Simulation summary

α-quartz SiO2 in P3221, C on Si's site next to P on Si's site, charge 0, spin 1/2, about C1 symmetry, nucleus: O with 1 C at 1.37 Å and 1 Si at 1.63 Å, 1.37 Å from the atom with the most spin
functional: r²SCAN on HSE06 geometries
remark: this charge is never the stable one; in a test radical the isotropic part was over 25% off the all-electron value
isotropic ¹⁷O HFCC: -24.7 MHz
b(¹⁷O) in A∥ = a + 2b: -18.3 MHz